Relaxed structures from a DFT study of these cases:
- a Si vacancy with added 4 H near the interface of amorphous SiO2 on amorphous InGaZnO4
- a Si vacancy near the interface of amorphous SiO2 on amorphous InGaZnO4

They can include metastable forms and reference structures, such as a clean host or a free molecule. Learned potentials proposed many of the starting structures, and made any amorphous part.

A periodic cell (Ga20H4In20O150Si34Zn20, charge +2), relaxed in r2SCAN:
248
Lattice="11 0 0 0 11 0 0 0 26.3236" pbc="T T T"
Si 9.302 10.047 0.026
O 7.609 9.948 0.129
O 9.758 0.533 0.252
O 6.726 1.874 0.449
Zn 0.46 5.796 0.539
O 1.557 7.488 0.503
Zn 8.853 2.105 0.607
O 4.622 3.735 0.596
Ga 6.275 0.132 0.728
O 2.167 2.518 0.722
O 2.147 10.439 0.824
In 5.397 5.786 0.928
O 9.563 6.046 0.959
O 6.692 7.416 1.084
O 10.008 9.055 1.123
In 8.662 7.578 1.9
Ga 0.919 8.741 1.895
Zn 2.984 3.898 1.991
O 9.026 3.27 2.114
In 1.924 1.028 2.198
O 1.067 4.768 2.157
O 6.027 10.764 2.485
O 4.277 5.439 2.671
Ga 10.672 3.652 2.796
O 2.698 8.478 2.847
Zn 4.605 9.392 2.759
O 5.958 2.873 3.139
O 10.92 7.527 3.075
O 0.415 2.038 3.24
O 0.716 10.259 3.153
O 3.118 2.537 3.44
Zn 7.828 2.574 3.427
O 3.511 10.953 3.369
O 8.132 8.571 3.633
Ga 5.538 4.541 3.778
Zn 0.79 5.954 3.847
Zn 3.657 7.008 3.761
Zn 7.439 10.336 3.815
O 6.99 5.677 3.864
In 5.034 1.242 4.041
O 8.526 0.911 4.153
Ga 2.236 9.872 4.162
O 5.113 8.246 4.314
O 10.315 4.615 4.393
In 10.608 0.655 4.587
Zn 6.834 7.455 4.847
In 9.922 8.242 4.789
O 2.367 6.202 4.947
Ga 2.518 2.218 5.172
In 8.364 4.979 5.337
O 6.233 10.93 5.281
O 1.675 0.575 5.425
O 4.742 4.616 5.426
O 7.276 3.19 5.524
O 2.611 9.084 5.734
O 8.566 6.988 5.837
O 10.087 10.009 5.763
O 4.195 1.857 5.94
Zn 5.092 9.397 5.998
O 1.781 3.621 6.126
O 0.174 7.157 6.125
O 10.122 1.931 6.213
Zn 10.842 3.741 6.163
In 7.924 1.252 6.292
Ga 3.103 4.974 6.26
Ga 1.917 7.564 6.485
Ga 5.599 3.543 6.737
O 6.211 8.034 6.999
O 9.473 4.803 7.203
In 2.046 10.567 7.3
O 3.13 6.472 7.399
Ga 9.953 6.676 7.472
O 6.159 1.891 7.562
O 6.556 4.929 7.645
O 4.248 10.198 7.593
Ga 4.548 1.022 7.745
Zn 9.893 9.97 7.683
O 3.916 3.976 7.78
O 7.894 10.702 7.873
Zn 5.308 6.545 8.006
Ga 7.448 8.848 8.097
Zn 10.512 1.806 8.188
O 1.597 8.695 8.199
O 8.617 2.227 8.331
O 9.193 8.211 8.257
O 2.791 1.327 8.38
O 0.289 0.046 8.455
Ga 7.96 3.993 8.518
Ga 2.509 3.135 8.612
O 0.348 6.202 8.732
O 0.667 3.307 8.885
Ga 7.113 1.214 9.223
In 2.222 7.044 9.37
O 4.393 7.587 9.457
O 5.166 0.698 9.681
Ga 10.761 4.745 9.662
O 8.914 5.046 9.738
In 4.798 9.604 9.744
O 6.854 3.087 9.859
O 6.848 8.963 9.85
Zn 0.865 9.719 9.945
O 3.312 3.213 10.358
Zn 5.185 3.882 10.421
O 6.104 5.716 10.682
O 3.097 5.838 10.818
O 2.925 10.187 10.786
O 7.736 0.567 10.888
In 3.265 1.211 10.984
O 10.316 10.393 10.981
Ga 7.91 5.838 11.072
O 1.271 8.123 11.07
Ga 4.662 6.703 11.215
In 8.371 9.553 11.194
O 9.735 2.617 11.422
O 0.303 5.073 11.411
Ga 10.654 1.075 11.574
Zn 2.168 4.333 11.553
O 8.768 7.404 11.608
O 1.338 1.692 11.849
In 7.691 2.494 11.786
O 4.757 8.448 11.975
O 5.721 3.132 12.228
In 10.98 7.062 12.309
O 8.004 4.591 12.478
In 2.692 8.895 12.568
Zn 10.036 4.172 12.693
H 7.626 7.132 12.91
O 3.586 1.904 13.002
O 4.53 5.919 13.242
O 10.303 8.818 13.357
O 7.456 9.532 13.416
O 5.714 0.766 13.472
Si 5.105 2.24 13.474
O 2.313 4.394 13.51
O 2.106 7.042 13.499
Ga 5.825 8.562 13.473
O 10.396 0.514 13.603
O 6.923 7.019 13.607
O 10.074 5.876 13.773
O 1.61 10.127 13.821
In 1.803 2.35 13.904
In 6.38 4.89 13.9
Si 3.045 5.785 13.938
O 8.288 1.943 13.966
O 10.793 3.027 14.139
Si 0.053 10.039 14.089
Zn 7.301 0.294 14.229
Zn 8.683 8.402 14.433
Si 9.8 1.831 14.493
O 4.394 8.94 14.572
O 5.391 3.25 14.707
O 8.242 4.807 15.336
Si 9.556 5.89 15.297
O 3.278 5.727 15.591
O 10.425 9.947 15.617
O 2.149 1.778 15.818
O 9.082 7.307 15.834
Si 4.319 9.6 16.044
O 9.918 1.441 16.065
O 5.525 10.683 16.128
H 7.884 4.738 16.233
O 10.748 5.252 16.194
O 5.883 6.294 16.189
O 7.971 10.826 16.393
O 2.948 10.299 16.496
Si 9.613 10.94 16.597
Si 2.526 0.81 17.01
Si 3.364 4.97 16.984
O 4.381 3.762 17.149
Si 6.585 0.222 17.201
O 4.746 8.491 17.172
O 6.343 1.806 17.398
O 6.814 6.22 17.447
O 1.918 4.701 17.622
Si 0.385 5.299 17.645
Si 5.453 7.13 17.588
O 3.812 1.332 17.889
Si 4.942 2.469 17.938
O 1.321 0.698 18.094
O 4.147 6.12 18.112
O 9.947 10.636 18.123
O 0.483 6.825 18.199
O 10.44 4.443 18.624
O 6.529 10.443 18.619
Si 10.991 0.557 18.979
H 4.187 5.844 19.058
O 10.149 1.913 19.211
O 6.034 7.891 19.211
O 5.3 2.948 19.445
O 2.533 7.953 19.468
Si 1.088 7.222 19.633
H 6.669 7.342 19.702
Si 10.271 3.389 19.825
Si 5.899 9.558 19.791
O 4.325 9.737 20
O 3.036 3.775 20.446
O 0.141 8.243 20.449
O 0.309 10.883 20.392
O 1.365 5.865 20.453
Si 4.619 3.689 20.694
O 8.991 3.819 20.723
O 5.051 5.288 20.703
Si 3.291 8.696 20.694
O 0.575 3.383 20.762
Si 1.716 4.437 21.105
O 6.658 9.702 21.172
Si 0.601 9.576 21.276
O 4.09 7.595 21.574
O 2.198 9.467 21.581
Si 4.975 6.314 21.996
O 4.971 2.966 22.071
O 6.498 6.786 22.201
Si 8.783 3.815 22.332
O 7.515 2.892 22.668
O 1.903 4.701 22.671
O 8.846 7.941 22.749
O 10.821 9.671 22.66
Si 6.733 10.268 22.738
O 6.014 0.715 22.842
O 8.519 5.312 22.938
O 10.15 3.337 23.027
O 8.323 10.509 22.973
Si 6.068 2.31 23.072
Si 7.816 6.769 23.145
O 4.352 5.521 23.262
Si 9.403 9.362 23.342
O 6.108 9.196 23.736
Si 2.896 5.048 23.889
O 5.683 2.736 24.577
Si 10.567 3.418 24.6
O 2.373 6.364 24.678
O 7.491 6.822 24.73
O 0.745 2.341 24.829
O 2.968 3.696 24.776
O 9.623 9.314 24.927
O 2.993 0.922 25.113
O 10.905 4.926 25.137
O 2.826 9.088 25.058
O 9.132 3.168 25.349
Si 2.251 2.364 25.436
In 6.18 8.422 25.622
In 8.674 5.243 25.658
Si 2.754 7.58 25.696
Si 3.166 10.474 25.883
Si 5.916 3.164 26.13
O 4.307 7.267 26.164
O 6.833 4.518 26.262
O 4.782 10.289 26.294

A periodic cell (Ga20H4In20O150Si34Zn20, charge +2), relaxed in r2SCAN:
248
Lattice="11 0 0 0 11 0 0 0 26.3236" pbc="T T T"
O 4.784 10.3 0.029
Si 9.361 10.13 0.067
O 7.668 10.004 0.156
O 6.758 1.919 0.426
O 9.815 0.571 0.519
O 1.579 7.493 0.507
Zn 8.87 2.159 0.597
O 4.677 3.764 0.567
Zn 0.489 5.801 0.557
Ga 6.301 0.176 0.707
O 2.176 2.53 0.722
O 2.132 10.443 0.815
In 5.423 5.815 0.902
O 9.586 6.023 1
O 6.665 7.485 1.121
O 10.046 9.026 1.076
In 8.658 7.598 1.841
Ga 0.916 8.749 1.859
Zn 3.011 3.901 1.962
O 9.06 3.302 2.139
In 1.88 1.032 2.175
O 1.086 4.771 2.189
O 6.018 10.814 2.467
O 4.285 5.446 2.655
Zn 4.588 9.415 2.671
Ga 10.697 3.662 2.836
O 2.693 8.484 2.822
O 10.947 7.534 3.076
O 0.693 10.27 3.139
O 5.967 2.88 3.154
O 0.463 2.07 3.332
O 3.13 2.557 3.436
Zn 7.827 2.556 3.367
O 3.482 10.959 3.35
O 8.14 8.572 3.606
Zn 3.643 7.017 3.727
Ga 5.523 4.547 3.77
Zn 7.424 10.332 3.766
O 6.977 5.67 3.879
Zn 0.793 5.961 3.855
In 5.006 1.246 4.004
O 8.52 0.912 4.125
Ga 2.217 9.857 4.128
O 5.1 8.27 4.251
O 10.355 4.586 4.47
In 10.589 0.649 4.601
Zn 6.824 7.462 4.794
In 9.925 8.239 4.759
O 2.382 6.18 4.953
Ga 2.476 2.206 5.135
O 6.22 10.937 5.242
In 8.384 4.974 5.311
O 1.643 0.569 5.425
O 4.723 4.577 5.43
O 7.266 3.21 5.568
O 2.542 9.056 5.705
O 8.571 6.985 5.821
O 10.066 9.991 5.764
O 4.152 1.848 5.915
Zn 5.059 9.404 5.921
O 0.166 7.13 6.11
In 7.885 1.233 6.235
O 1.81 3.572 6.246
O 10.046 1.893 6.268
Zn 10.817 3.689 6.272
Ga 3.111 4.962 6.254
Ga 1.905 7.533 6.491
Ga 5.62 3.526 6.715
O 6.178 8.02 6.904
O 9.404 4.805 7.25
In 1.98 10.514 7.272
O 3.149 6.442 7.402
Ga 9.925 6.677 7.442
O 6.119 1.835 7.497
O 4.202 10.157 7.524
Ga 4.486 0.983 7.658
O 6.476 4.963 7.663
Zn 9.86 9.945 7.681
O 7.845 10.678 7.814
O 3.952 3.935 7.886
Zn 5.258 6.605 7.955
Ga 7.41 8.815 8.009
O 1.601 8.625 8.197
O 2.729 1.271 8.328
Zn 10.381 1.721 8.284
O 9.151 8.191 8.254
O 8.512 2.235 8.441
Ga 2.389 3.078 8.472
Ga 7.873 4.024 8.532
O 0.255 10.997 8.457
O 0.322 6.189 8.716
O 0.555 3.286 8.752
Ga 7.004 1.093 9.11
In 2.232 6.964 9.391
O 4.374 7.585 9.484
O 5.1 0.643 9.597
Ga 10.703 4.717 9.596
O 6.785 8.88 9.747
In 4.738 9.585 9.72
O 6.574 3.155 9.773
O 8.858 4.937 9.839
Zn 4.889 4.146 9.893
Zn 0.854 9.578 9.925
O 3.137 3.095 10.284
O 3.328 5.635 10.625
O 2.822 10.09 10.715
O 7.648 0.473 10.779
In 3.062 1.115 10.799
O 6.133 5.745 10.799
O 10.254 10.14 10.891
O 1.321 7.983 11.099
In 8.307 9.384 11.072
O 9.774 2.362 11.314
O 0.356 4.966 11.322
Ga 7.897 5.733 11.261
Ga 4.705 6.778 11.268
In 7.731 2.499 11.371
Zn 2.212 4.31 11.494
Ga 10.533 0.761 11.74
O 8.81 7.238 11.796
O 1.231 1.468 11.905
O 4.7 8.514 12.099
In 0.022 6.927 12.35
O 5.988 2.608 12.545
Zn 10.205 3.867 12.536
O 8.157 4.311 12.464
In 2.593 8.932 12.685
O 3.623 1.344 12.903
O 4.364 5.961 13.106
O 7.455 9.297 13.052
O 9.815 0.073 13.393
Si 5.114 1.57 13.425
O 2.369 4.218 13.438
O 1.991 6.922 13.491
O 5.894 0.172 13.6
Ga 5.632 9.231 13.621
O 10.257 5.54 13.731
H 5.247 5.873 13.654
O 10.271 8.414 13.684
O 1.271 10.181 13.723
Zn 7.865 0.141 13.784
In 1.793 2.082 13.847
Si 2.936 5.678 13.923
Zn 8.381 7.783 13.917
O 10.776 2.746 14.115
In 6.932 3.771 14.145
Si 10.74 9.892 14.118
O 8.145 2.041 14.333
O 6.471 5.713 14.323
O 3.959 9.387 14.5
O 5.155 2.503 14.804
Si 9.516 2.535 15.089
H 6.335 6.126 15.203
O 6.675 8.348 15.181
Si 9.895 5.426 15.268
H 4.394 2.683 15.386
O 8.995 4.061 15.536
O 3.377 5.658 15.486
O 8.925 6.72 15.593
O 10.308 10.05 15.688
O 2.394 2.18 15.785
Si 3.972 9.867 16.062
O 0.211 5.381 16.166
O 9.868 1.586 16.326
H 8.237 6.766 16.276
O 6.341 7.379 16.266
O 5.328 10.733 16.305
O 2.67 10.69 16.504
O 7.911 10.891 16.493
Si 9.531 0.032 16.694
O 4.562 3.834 16.974
Si 3.651 5.173 17
O 4.085 8.597 17.042
Si 2.468 1.208 17.067
Si 6.512 0.305 17.237
O 6.327 1.915 17.343
Si 5.266 7.653 17.553
Si 0.678 5.377 17.706
O 2.239 4.926 17.75
O 4.616 6.206 17.802
O 1.185 1.246 18.039
O 3.762 1.594 17.989
Si 5.001 2.627 17.97
O 10.013 10.743 18.194
O 0.546 6.892 18.262
O 10.688 4.401 18.524
O 6.474 10.742 18.744
O 6.039 8.196 18.873
Si 10.993 0.756 19.014
O 10.046 2.005 19.416
O 5.383 3.175 19.425
O 2.62 7.905 19.583
Si 1.117 7.312 19.713
Si 5.935 9.599 19.751
Si 10.394 3.512 19.851
O 4.364 9.78 20.091
O 0.58 0.033 20.315
O 3.177 4.152 20.443
O 0.187 8.428 20.412
O 1.188 5.971 20.604
O 0.743 3.423 20.73
Si 4.741 3.898 20.711
O 9.178 4.139 20.731
Si 3.383 8.701 20.779
O 5.413 5.355 20.909
Si 1.786 4.57 21.13
Si 0.713 9.728 21.247
O 6.697 9.687 21.162
O 2.267 9.48 21.646
O 4.17 7.62 21.69
O 4.95 2.999 22.029
Si 5.123 6.392 22.116
Si 8.848 3.976 22.312
O 7.535 3.074 22.535
O 6.567 6.973 22.486
O 10.882 9.899 22.598
O 6.107 0.815 22.736
O 1.963 4.724 22.713
Si 6.781 10.341 22.677
O 9.012 8.055 22.841
O 8.369 10.607 22.918
Si 6.121 2.403 22.974
O 10.181 3.396 23.012
O 8.609 5.42 23.07
Si 7.961 6.915 23.261
Si 9.502 9.541 23.324
O 4.432 5.56 23.35
O 6.158 9.384 23.799
Si 2.971 5.065 23.912
O 5.78 2.79 24.515
Si 10.605 3.424 24.581
O 2.4 6.356 24.718
O 0.778 2.34 24.811
O 3.014 3.702 24.797
O 7.7 6.99 24.867
O 9.754 9.603 24.91
O 3.026 0.933 25.131
O 2.845 9.1 25.065
O 10.944 4.915 25.171
O 9.166 3.157 25.325
Si 2.281 2.376 25.428
In 8.745 5.256 25.641
In 6.224 8.478 25.61
Si 2.78 7.59 25.699
Si 3.178 10.482 25.889
Si 5.966 3.211 26.069
O 6.877 4.572 26.225
O 4.337 7.304 26.17

A periodic cell (Ga20H4In20O150Si34Zn20, charge +2), relaxed in r2SCAN:
248
Lattice="11 0 0 0 11 0 0 0 26.3236" pbc="T T T"
O 4.776 10.3 0.035
Si 9.356 10.127 0.076
O 7.663 10.005 0.158
O 6.752 1.918 0.417
O 9.812 0.572 0.511
O 1.572 7.491 0.505
Zn 8.866 2.16 0.584
O 4.672 3.768 0.563
Zn 0.486 5.798 0.551
Ga 6.296 0.177 0.705
O 2.171 2.528 0.715
O 2.123 10.44 0.811
In 5.422 5.817 0.908
O 9.584 6.024 0.991
O 6.663 7.487 1.125
O 10.038 9.031 1.095
In 8.656 7.59 1.847
Ga 0.912 8.745 1.861
Zn 3.009 3.898 1.955
O 9.06 3.294 2.133
In 1.881 1.029 2.17
O 1.084 4.766 2.182
O 6.02 10.811 2.465
O 4.283 5.442 2.655
Zn 4.588 9.41 2.666
Ga 10.698 3.655 2.83
O 2.692 8.479 2.818
O 5.97 2.874 3.147
O 10.945 7.526 3.076
O 0.693 10.265 3.138
O 0.465 2.065 3.331
O 3.483 10.954 3.343
Zn 7.829 2.548 3.363
O 3.132 2.551 3.427
O 8.138 8.565 3.61
Zn 3.642 7.013 3.724
Ga 5.523 4.539 3.764
Zn 7.425 10.325 3.763
O 6.978 5.663 3.874
Zn 0.791 5.953 3.852
In 5.01 1.239 3.997
O 8.522 0.903 4.122
Ga 2.219 9.854 4.125
O 5.101 8.263 4.247
O 10.354 4.577 4.463
In 10.591 0.641 4.598
Zn 6.824 7.453 4.795
In 9.925 8.232 4.76
O 2.381 6.171 4.947
Ga 2.478 2.199 5.126
O 6.222 10.93 5.239
In 8.384 4.963 5.306
O 1.647 0.561 5.419
O 4.725 4.57 5.424
O 7.267 3.199 5.561
O 2.542 9.049 5.699
O 8.572 6.974 5.819
O 10.072 9.984 5.764
O 4.156 1.843 5.905
Zn 5.063 9.396 5.917
O 0.167 7.118 6.104
In 7.888 1.222 6.233
O 1.81 3.565 6.235
Ga 3.113 4.953 6.248
O 10.05 1.882 6.266
Zn 10.819 3.679 6.265
Ga 1.906 7.523 6.481
Ga 5.618 3.514 6.706
O 6.18 8.01 6.904
O 9.405 4.792 7.242
In 1.978 10.504 7.266
O 3.154 6.436 7.392
Ga 9.924 6.666 7.435
O 6.119 1.824 7.491
O 4.204 10.146 7.518
Ga 4.486 0.973 7.647
O 6.475 4.948 7.657
Zn 9.858 9.936 7.681
O 7.843 10.667 7.812
O 3.951 3.924 7.876
Zn 5.26 6.593 7.953
Ga 7.411 8.804 8.011
O 9.152 8.18 8.249
O 1.599 8.617 8.189
O 2.73 1.258 8.313
Zn 10.385 1.711 8.283
O 8.515 2.222 8.433
Ga 2.393 3.063 8.468
Ga 7.874 4.01 8.524
O 0.255 10.985 8.46
O 0.56 3.276 8.747
O 0.32 6.18 8.708
Ga 7 1.087 9.104
In 2.232 6.953 9.375
O 4.373 7.579 9.48
O 5.098 0.634 9.592
Ga 10.702 4.707 9.585
O 6.786 8.869 9.749
In 4.74 9.577 9.71
O 6.582 3.136 9.769
O 8.859 4.929 9.826
Zn 4.897 4.134 9.879
Zn 0.853 9.565 9.921
O 3.147 3.072 10.274
O 3.325 5.612 10.584
O 2.831 10.077 10.716
O 7.642 0.456 10.772
In 3.079 1.1 10.807
O 6.134 5.734 10.77
O 10.251 10.119 10.893
O 1.329 7.972 11.09
In 8.295 9.384 11.083
O 9.791 2.337 11.303
O 0.357 4.952 11.311
Ga 7.891 5.71 11.254
Ga 4.7 6.762 11.252
In 7.747 2.477 11.365
Zn 2.216 4.29 11.468
Ga 10.545 0.738 11.74
O 8.807 7.22 11.789
O 1.245 1.44 11.909
O 4.709 8.496 12.114
In 0.042 6.905 12.339
O 8.189 4.286 12.441
O 6.01 2.604 12.539
Zn 10.223 3.847 12.529
In 2.598 8.918 12.681
O 3.646 1.346 12.912
O 4.341 5.909 13.037
O 7.448 9.261 13.092
O 9.814 0.053 13.394
Si 5.137 1.58 13.43
O 2.346 4.189 13.411
O 1.992 6.9 13.481
O 5.912 0.175 13.614
H 5.262 5.809 13.552
Ga 5.621 9.247 13.64
O 10.251 5.536 13.727
O 10.291 8.399 13.666
O 1.276 10.172 13.724
Zn 7.877 0.124 13.83
In 1.804 2.056 13.85
Zn 8.41 7.725 13.828
Si 2.937 5.643 13.883
O 10.79 2.739 14.115
In 6.969 3.78 14.139
O 6.478 5.717 14.137
Si 10.746 9.876 14.116
O 8.163 2.041 14.33
O 3.936 9.392 14.494
O 5.205 2.528 14.799
H 6.404 6.437 14.823
Si 9.531 2.532 15.089
O 6.401 7.956 15.132
Si 9.894 5.438 15.268
H 4.491 2.731 15.431
O 3.406 5.602 15.431
O 9.01 4.06 15.54
O 8.886 6.718 15.538
O 10.307 10.028 15.687
O 2.378 2.12 15.793
Si 3.953 9.81 16.074
O 0.206 5.427 16.173
O 9.869 1.571 16.32
H 8.332 6.935 16.306
O 5.323 10.668 16.29
O 7.902 10.873 16.447
O 2.66 10.632 16.541
O 6.645 7.977 16.591
Si 9.523 0.017 16.683
O 4.528 3.769 16.967
Si 3.702 5.165 16.951
O 4.074 8.523 17.035
Si 2.455 1.158 17.078
Si 6.502 0.241 17.227
O 6.299 1.847 17.36
O 4.777 6.166 17.643
Si 5.32 7.678 17.596
O 2.288 5.015 17.729
Si 0.711 5.413 17.703
O 1.167 1.206 18.043
O 3.744 1.544 18.011
Si 4.98 2.579 17.982
O 9.973 10.74 18.194
O 0.546 6.918 18.275
O 10.746 4.404 18.516
O 6.488 10.646 18.721
Si 10.963 0.747 19.014
O 5.943 8.126 19.027
O 10.039 2.018 19.396
O 5.375 3.163 19.419
O 2.621 7.935 19.599
Si 1.123 7.324 19.727
Si 10.407 3.52 19.837
Si 5.919 9.586 19.801
O 4.356 9.829 20.148
O 0.533 0.029 20.324
O 3.166 4.125 20.43
O 0.182 8.42 20.44
O 1.206 5.969 20.595
O 0.738 3.418 20.739
Si 4.733 3.896 20.702
O 9.188 4.155 20.711
Si 3.373 8.73 20.805
O 5.377 5.367 20.891
Si 1.787 4.563 21.127
O 6.706 9.713 21.192
Si 0.692 9.733 21.264
O 4.152 7.638 21.712
O 2.248 9.503 21.665
O 4.953 3.011 22.026
Si 5.108 6.401 22.108
Si 8.851 3.989 22.292
O 7.537 3.084 22.511
O 6.558 6.977 22.465
O 10.865 9.908 22.616
O 1.969 4.724 22.708
Si 6.775 10.358 22.709
O 6.103 0.832 22.761
O 8.992 8.067 22.841
Si 6.126 2.423 22.973
O 10.179 3.406 23
O 8.359 10.622 22.97
O 8.606 5.43 23.051
Si 7.946 6.918 23.249
O 4.433 5.563 23.348
Si 9.49 9.542 23.345
O 6.137 9.391 23.813
Si 2.975 5.064 23.91
O 5.793 2.825 24.51
Si 10.6 3.428 24.57
O 2.4 6.351 24.721
O 0.773 2.344 24.802
O 3.014 3.697 24.791
O 7.678 6.981 24.855
O 9.754 9.575 24.929
O 3.019 0.929 25.126
O 2.843 9.096 25.064
O 10.938 4.918 25.163
O 9.16 3.16 25.312
Si 2.276 2.374 25.421
In 8.741 5.26 25.632
In 6.218 8.476 25.617
Si 2.777 7.587 25.7
Si 3.171 10.48 25.887
Si 5.967 3.218 26.072
O 4.333 7.305 26.177
O 6.884 4.573 26.25

A periodic cell (Ga20H4In20O150Si34Zn20, charge +3, net moment 1 μB), relaxed in r2SCAN:
248
Lattice="11 0 0 0 11 0 0 0 26.3236" pbc="T T T"
Si 9.342 10.127 0.064
O 4.76 10.282 0.068
O 7.652 9.999 0.153
O 6.752 1.914 0.429
Zn 0.484 5.795 0.547
O 1.574 7.482 0.507
O 9.786 0.566 0.552
Zn 8.853 2.163 0.612
O 4.676 3.762 0.568
Ga 6.29 0.172 0.703
O 2.179 2.521 0.724
O 2.097 10.42 0.817
In 5.422 5.811 0.888
O 9.573 6.001 1
O 6.65 7.489 1.125
O 10.035 9.024 1.072
In 8.645 7.59 1.828
Ga 0.923 8.755 1.841
Zn 3.022 3.894 1.95
In 1.881 1.026 2.172
O 9.059 3.284 2.166
O 1.089 4.766 2.182
O 6.025 10.821 2.472
Zn 4.594 9.413 2.645
O 4.29 5.448 2.651
Ga 10.71 3.662 2.841
O 2.705 8.48 2.816
O 10.958 7.534 3.064
O 5.969 2.887 3.155
O 0.695 10.26 3.151
O 0.46 2.062 3.329
O 3.483 10.956 3.339
O 3.129 2.555 3.437
Zn 7.822 2.571 3.412
O 8.147 8.577 3.596
Zn 3.657 7.017 3.719
Ga 5.527 4.557 3.763
Zn 0.812 5.966 3.834
Zn 7.429 10.331 3.76
O 6.986 5.674 3.883
In 5.004 1.247 3.988
O 8.521 0.912 4.136
Ga 2.231 9.844 4.121
O 5.111 8.278 4.25
O 10.37 4.588 4.472
In 10.604 0.639 4.601
In 9.938 8.244 4.742
Zn 6.836 7.467 4.791
O 2.391 6.185 4.952
Ga 2.487 2.206 5.139
O 6.233 10.937 5.236
In 8.398 4.984 5.311
O 1.649 0.571 5.433
O 4.734 4.579 5.428
O 7.293 3.206 5.554
O 2.567 9.06 5.708
O 8.585 6.995 5.817
O 10.041 9.997 5.758
O 4.165 1.843 5.91
Zn 5.063 9.397 5.919
O 0.174 7.157 6.112
In 7.896 1.227 6.24
O 10.064 1.893 6.274
O 1.825 3.574 6.252
Zn 10.835 3.701 6.27
Ga 3.123 4.965 6.255
Ga 1.92 7.53 6.476
Ga 5.634 3.532 6.708
O 6.192 8.024 6.907
O 9.42 4.811 7.246
In 2.01 10.518 7.273
O 3.155 6.448 7.402
Ga 9.936 6.689 7.439
O 6.133 1.843 7.489
O 4.231 10.164 7.522
Ga 4.503 0.989 7.656
O 6.496 4.962 7.656
Zn 9.869 9.942 7.673
O 7.853 10.688 7.82
O 3.97 3.939 7.887
Zn 5.272 6.609 7.96
Ga 7.416 8.825 8.019
O 1.609 8.646 8.209
O 2.749 1.273 8.334
Zn 10.4 1.726 8.284
O 9.159 8.199 8.258
O 8.537 2.241 8.423
O 0.266 0.001 8.451
Ga 2.407 3.083 8.476
Ga 7.895 4.031 8.524
O 0.333 6.196 8.71
O 0.57 3.287 8.759
Ga 7.017 1.11 9.099
In 2.24 6.972 9.387
O 4.384 7.587 9.482
O 5.128 0.64 9.603
Ga 10.714 4.727 9.592
O 6.604 3.135 9.765
O 8.868 4.942 9.834
O 6.801 8.889 9.76
In 4.752 9.584 9.752
Zn 4.915 4.136 9.896
Zn 0.845 9.577 9.916
O 3.16 3.1 10.287
O 3.312 5.65 10.63
O 2.822 10.1 10.716
O 7.658 0.472 10.771
In 3.062 1.124 10.819
O 6.126 5.727 10.785
O 10.249 10.168 10.864
O 1.301 8.003 11.09
In 8.324 9.352 11.098
O 9.765 2.353 11.313
O 0.355 4.965 11.323
Ga 7.894 5.733 11.252
Ga 4.703 6.772 11.27
In 7.724 2.499 11.4
Zn 2.216 4.311 11.492
Ga 10.543 0.765 11.766
O 8.809 7.238 11.781
O 1.232 1.491 11.914
O 4.706 8.521 12.085
In 0.021 6.928 12.357
O 5.976 2.619 12.538
Zn 10.202 3.874 12.533
O 8.157 4.318 12.459
In 2.596 8.938 12.69
O 3.621 1.351 12.918
O 4.368 5.97 13.104
O 7.456 9.3 13.063
O 9.802 0.062 13.391
Si 5.116 1.58 13.433
O 2.37 4.226 13.432
O 1.993 6.927 13.475
O 5.894 0.179 13.597
Ga 5.628 9.236 13.623
O 10.248 5.543 13.731
H 5.256 5.886 13.652
O 10.254 8.411 13.678
O 1.256 10.177 13.706
Zn 7.858 0.125 13.868
In 1.798 2.106 13.864
Si 2.939 5.684 13.921
Zn 8.365 7.785 13.953
O 10.769 2.749 14.098
Si 10.732 9.886 14.119
In 6.934 3.786 14.153
O 8.145 2.05 14.311
O 6.481 5.734 14.307
O 3.952 9.384 14.492
O 5.177 2.523 14.803
Si 9.513 2.538 15.079
H 6.339 6.145 15.19
O 6.667 8.353 15.187
Si 9.895 5.426 15.273
H 4.452 2.721 15.424
O 8.987 4.062 15.528
O 3.374 5.657 15.481
O 8.928 6.719 15.607
O 10.299 10.043 15.687
O 2.372 2.186 15.8
Si 3.96 9.863 16.06
O 0.212 5.372 16.165
O 9.867 1.584 16.308
H 8.261 6.766 16.31
O 6.33 7.375 16.259
O 5.317 10.73 16.294
O 7.899 10.903 16.45
O 2.659 10.689 16.492
Si 9.522 0.034 16.687
O 4.548 3.819 16.965
Si 3.643 5.165 16.997
O 4.076 8.59 17.034
Si 2.452 1.202 17.073
Si 6.503 0.3 17.226
O 6.312 1.907 17.342
Si 5.255 7.645 17.552
O 2.233 4.919 17.748
Si 0.673 5.373 17.71
O 4.613 6.194 17.794
O 1.165 1.23 18.039
O 3.749 1.583 17.994
Si 4.987 2.618 17.975
O 9.981 10.749 18.191
O 0.545 6.889 18.261
O 10.678 4.401 18.524
O 6.486 10.722 18.726
O 6.031 8.185 18.869
Si 10.969 0.755 19.017
O 10.027 2.008 19.413
O 5.372 3.175 19.423
O 2.618 7.899 19.584
Si 1.114 7.308 19.714
Si 5.933 9.591 19.743
Si 10.382 3.513 19.852
O 4.362 9.779 20.077
O 0.553 0.031 20.316
O 3.166 4.147 20.442
O 0.184 8.423 20.413
O 1.181 5.967 20.606
O 0.729 3.418 20.731
Si 4.73 3.898 20.71
O 9.17 4.145 20.739
Si 3.38 8.705 20.773
O 5.399 5.357 20.907
Si 1.775 4.563 21.129
Si 0.706 9.726 21.245
O 6.691 9.682 21.157
O 2.264 9.49 21.636
O 4.169 7.629 21.692
O 4.94 3.002 22.029
Si 5.114 6.394 22.113
Si 8.839 3.973 22.316
O 7.525 3.076 22.541
O 6.561 6.967 22.49
O 10.88 9.894 22.6
O 6.098 0.813 22.728
O 1.952 4.709 22.715
Si 6.771 10.339 22.67
O 9.008 8.052 22.851
O 8.36 10.603 22.914
Si 6.11 2.4 22.969
O 10.167 3.383 23.02
O 8.604 5.414 23.094
O 4.422 5.561 23.349
Si 7.954 6.915 23.264
Si 9.497 9.543 23.319
O 6.144 9.391 23.799
Si 2.966 5.052 23.907
O 5.772 2.779 24.515
Si 10.603 3.406 24.582
O 2.386 6.333 24.726
O 0.776 2.326 24.818
O 3.014 3.688 24.796
O 7.691 6.993 24.873
O 9.748 9.622 24.909
O 3.02 0.915 25.145
O 2.836 9.086 25.067
O 10.932 4.903 25.17
O 9.172 3.14 25.345
Si 2.282 2.365 25.427
In 8.74 5.252 25.615
In 6.21 8.472 25.599
Si 2.773 7.573 25.694
Si 3.159 10.463 25.896
Si 5.962 3.204 26.064
O 6.88 4.562 26.225
O 4.332 7.295 26.162
